DFT results

We ran r²SCAN+rVV10 on the reaction Co(iPr-amd)2 → C16H33CoN4* + H* (by C-H scission; Co(iPr-amd)2 = bis(N,N'-diisopropylacetamidinato)cobalt) on bare Ru(0001) slab (1.57 nm² cell) (remark: this method missed its lab check on barriers) and found that its transition-state energy (relative to the separated reactants) is -3.88 eV.

We ran r²SCAN+rVV10 on the reaction [C6H5N]H* + Ru(EtCp)2 → [C6H5N]Ru(EtCp)* + EtCpH (Ru(EtCp)2 = bis(ethylcyclopentadienyl)ruthenium) at a full inhibitor layer of aniline (bound by aniline → C6H6N* + ½ H2; 3.5 per nm²) on W(110) + (2×1)-O(3-fold hollow) at θ = 1/2 (1.70 nm² cell) (remark: not checked against measurements; from a constrained structure, not a true saddle) and found that its transition-state energy (relative to the separated reactants) is 5.15 eV and its activation barrier (from the adsorbed state) is 5.72 eV.

When the reaction F* + MoO2Cl2 → MoO2FCl2* (bound by one of its O in the place of that F) on amorphous HfO₂ with 6.7 × 10¹⁴ F atoms/cm² (1.19 nm² cell) is calculated with ωB97M-V//r²SCAN+rVV10 (remark: r2SCAN+rVV10 missed its lab check on barriers; a lower path may exist; one patch of a glass that a learned potential made; the slab has a lower form), the transition-state energy (relative to the separated reactants) is -0.23 eV.

We ran rev-vdW-DF2//r²SCAN+rVV10 on the reaction HfCp(NMe2)3 → Hf(C5H5)(NMe2)2* + NMe2* (HfCp(NMe2)3 = (cyclopentadienyl)tris(dimethylamido)hafnium) at a full inhibitor layer of butanoic acid (bound by nPrCOOH → C4H7O2* + ½ H2; 6.1 per nm²) on bare Cu(111) slab (1.48 nm² cell) (remark: not checked against measurements; a structure isn't fully relaxed; a surface atom is drawn up, over an unknown barrier; from a constrained structure, not a true saddle; its electronic state is in doubt) and found that its transition-state energy (relative to the separated reactants) is 3.02 eV, its activation barrier (from the adsorbed state) is 3.50 eV and its shift of the transition-state energy by the inhibitor (inhibited less uninhibited surface, each at its best site) is 3.22 eV.

We ran r²SCAN+rVV10 on the reaction [C4H9S]* + ZrCp(NMe2)3 → NMe2* + [C4H9S]Zr(C5H5)(NMe2)2 (ZrCp(NMe2)3 = (cyclopentadienyl)tris(dimethylamido)zirconium) at a full inhibitor layer of butanethiol (bound by BuSH → C4H9S* + ½ H2; 5.6 per nm²), less one molecule per cell, on bare TiN(100) surface (1.78 nm² cell) (remark: not checked against measurements; from a constrained structure, not a true saddle; the reference layer relaxed to a lower form) and found that its transition-state energy (relative to the separated reactants) is 3.84 eV.

We ran optB88-vdW//r²SCAN+rVV10 on the reaction [C6H5O3P]H* + MoO2Cl2 → [C6H5O3P]MoO2Cl* + HCl at a full inhibitor layer of phenylphosphonic acid (bound by PhPO3H2 + OH* → PC6H6O3* + H2O; 3.4 per nm²), less one molecule per cell, on amorphous SiO2 with 4.1 OH per nm² (1.45 nm² cell) (remark: not checked against measurements; one patch of a glass that a learned potential made; the slab has a lower form) and found that its transition-state energy (relative to the separated reactants) is -0.50 eV and its activation barrier (from the adsorbed state) is 0.92 eV.